Simulation summary

When SmErS2Br2 in Pmm2 is calculated with r²SCAN+rVV10, the in-plane electron effective mass is 0.86 m₀, the electron DOS mass mde is 1.1 m₀, the effective density of states for electrons at T = 300 K is 2.8e+19 cm^-3, the energy separation to the next conduction band is 0.30 eV, the mh is 0.53 m₀ and the hole effective mass parallel to the layers is 0.36 m₀.

We ran r²SCAN on ScMgPdPt in F-43m and found that its ε2^inter(0.5 eV) is 88, its ε2^inter(0.75 eV) is 58, its ε2^inter(1 eV) is 20, its ε2^inter(1.25 eV) is 8.8, its ε2^inter(1.5 eV) is 6.4 and its ε2^inter(2 eV) is 7.3.

We ran r²SCAN on Sc₈RhCu₂ in C2/m and found that its C46 is 0.2 GPa.

When FrGd2CuS4 in Cmcm is calculated with r²SCAN+rVV10, the formation enthalpy is -1.9 eV atom⁻¹.

When Y₆PdSe₅ in C2/m is calculated with r²SCAN, the ε2^inter(0.5 eV) is 46, the ε2^inter(0.75 eV) is 37, the ε2^inter(1 eV) is 32, the ε2^inter(1.25 eV) is 22, the ε2^inter(1.5 eV) is 16 and the ε2^inter(2 eV) is 6.6.

We ran r²SCAN on La12Ni5In in Immm and found that its partial DOS of La 5d states at EF per eV and La atom is 0.90, its partial DOS of La 4f states at EF per eV and La atom is 0.095, its partial DOS of Ni 3d states at EF per eV and Ni atom is 0.23, its partial DOS of In 5s states at EF per eV and In atom is 0.050 and its partial DOS of In 5p states at EF per eV and In atom is 0.46.

We ran r²SCAN on Ba₂CmTaO₆ in R3̄ and found that its total magnetization is 0.00 μB per formula unit.

We ran r²SCAN on Ti₅O in C2/c and found that its C44 is 13.2 GPa, its C55 is 80.6 GPa, its C66 is 62.5 GPa, its C15 is -8.4 GPa, its C25 is 10.8 GPa and its C35 is -7.4 GPa.

We ran r²SCAN + spin-orbit coupling on In2TeO6 in P321 and found that its r2SCAN band gap with spin-orbit coupling is 2.05 eV.

We ran r²SCAN on LiCu₂O₂ in Pnma and found that its atomic volume is 10 Å3/atom.

We ran r²SCAN on Sr2Au7Ge in P-4m2 and found that its electric field gradient (EFG) Vzz at strontium nuclei is 4.37 ×10²¹ V/m², its EFG asymmetry parameter η at the Sr site is 0.15, its unsigned quadrupole coupling constant (QCC) of Sr is 32.2 MHz, its highest-frequency Sr NQR line is 5.36 MHz, its electric field gradient (EFG) Vzz at germanium nuclei is -9.61 ×10²¹ V/m² and its EFG asymmetry parameter η at the Ge site is 0.00.

When PbCu2(TeO3)2Cl2 in P21 is calculated with r²SCAN+U, the number of 6s electrons per lead atom in filled states is 1.9, the occupied Pb 6s band center relative to the valence band maximum is -5.57 eV, the number of 6p electrons per lead atom in filled states is 0.9, the occupied Pb 6p band center relative to the valence band maximum is -3.00 eV, the number of 3d electrons per copper atom in filled states is 9.2 and the occupied Cu 3d band center relative to the valence band maximum is -3.48 eV.

We ran r²SCAN on Mn₂CoPt₈ in C2/m and found that its nearest-neighbour Mn–Pt distance is 2.69 Å, its nearest-neighbour Co–Pt distance is 2.70 Å and its dNN(Pt–Pt) is 2.71 Å.

When La₂Zn₃Al in Fmmm is calculated with r²SCAN, the partial DOS of La 5d states at EF per eV and La atom is 1.31, the partial DOS of La 4f states at EF per eV and La atom is 0.090, the partial DOS of Zn 3d states at EF per eV and Zn atom is 0.013 and the partial DOS of Al 3p states at EF per eV and Al atom is 0.62.

When Cs2WS4 in Pnma is calculated with r²SCAN+rVV10 shifted to the HSE06 gap, the direct absorption onset at α = 1 μm⁻¹ is 3.08 eV, the calculated energy difference ΔE (absorption onset minus band gap) is 0.08 eV, the direct absorption onset at α = 10 μm⁻¹ is 3.24 eV, the α at 589 nm (direct transitions only) is 0.00 per μm and the ideal PCE at 0.5 μm absorber thickness (direct transitions only) is 3.8 %.

We ran r²SCAN+U on MnIn₂PaO₆ in R3 and found that its magnetisation μ0M is 0.51 T and its P(EF) is 91 %.